We ran RPBE on rescaled r2SCAN geometries on a free-standing (100) slab, 0.77 nm thick, of Ir (iridium) (Fm3̄m) (4 atomic layers, with 6.7 H atoms/nm² adsorbed in an ordered layer on the top face, 300 K, current along [011]) (remark: not checked against measurements) and found that its width-normalized ballistic conductance is 16.8 G₀/nm, its ballistic conductance per unit cross-sectional area is 1.67 ×10¹⁵ S/m², its bulk-normalized ballistic conductance per area is 0.837, its conductivity relative to bulk at the same constant relaxation time is 0.522 and its ballistic conductance normalized to the clean-film value in the same crystallographic direction is 0.763.

When the reaction [C2H3O2]* + Mo(NtBu)2(NMe2)2 → NMe2* + [C2H3O2]Mo(NtBu)2(NMe2)* (Mo(NtBu)2(NMe2)2 = bis(tert-butylimido)bis(dimethylamido)molybdenum) at a full inhibitor layer of acetic acid (bound by AcOH → C2H3O2* + ½ H2; 7.4 per nm²), less one molecule per cell, on clean (110) surface of tungsten (1.48 nm² cell, gas at 10 Pa) is calculated with transition-state theory on rev-vdW-DF2//r2SCAN+rVV10 (remark: not checked against measurements; from a constrained structure, not a true saddle; the final products' energy is unknown; with estimated vibrations), the log10 of the net rate per site in s⁻¹ at 150 °C, ignoring competing reactions is -62.5, the log10 of the net rate per site in s⁻¹ at 250 °C, ignoring competing reactions is -51.8 and the log10 of the net rate per site in s⁻¹ at 350 °C, ignoring competing reactions is -44.5.

When off-center Cl on the Ta site in Ta (tantalum) (Im3̄m) is calculated with r2SCAN, the Ω_rel (supercell size: 216 sites) is 2.3 Å3, the minimum interatomic distance between the defect atom and Ta is 2.51 Å, the displacement of the Cl defect atom from its site center is 0.90 Å and the Bader charge of the Cl defect atom is -0.99 e.

We ran ωB97M-V//ωB97X-D3(BJ) on gaseous InMe(OEt)⁺ (cation of: ethoxo(methyl)indium) and found that its multiplicity of the electronic ground state is 1.

We ran r2SCAN+rVV10//rev-vdW-DF2 on atomic chlorine adsorbed on molybdenum (110) (remark: the same calculation in rev-vdW-DF2 missed its lab check) and found that its E_ads (negative if bound) is -4.57 eV and its reaction energy of formation from gaseous HCl and gaseous H₂ is -2.30 eV.

When the Al_Sc substitutional defect at the Al₃Sc(111)/Ti(0001) coincidence-lattice interface (one antisite atom per 0.87 nm², matched at 1:4 surface cells, rotated by 0°, Ti strained by -1.6% and -1.6%) is calculated with PBEsol (remark: not checked against measurements; an idealized interface, with no sites tried inside the Ti), the lowest segregation energy, referenced to a substitutional site in bulk Al₃Sc (negative values favour segregation) is -1.45 eV.

When a free-standing (-111) film of 5 cation layers cut from monoclinic (P21/c) HfO2 (at -1.5% biaxial strain, bare) is calculated with one-shot HSE06 on r2SCAN+rVV10 orbitals and geometries (remark: not checked against measurements; the k-mesh can miss a band edge), the electron affinity (EA) based on the bulk conduction band edge, averaged over the top and bottom surfaces is 2.38 eV.

When a parallel bilayer of H-MoTe2 with its upper layer shifted 5/12 of the cell's long diagonal from AbA AbA stacking (at +4% biaxial strain, sites lettered from the bottom, anions in capitals, AbA BcB is at 1/3) is calculated with r2SCAN+rVV10 (remark: not checked against measurements), the total energy referenced to the AbA BcB-stacked structure is 13.13 meV per unit cell, the vdW gap d_vdW (atomic plane to atomic plane) is 3.549 Å and the electrostatic potential difference (vacuum above minus vacuum below) is -44.6 mV.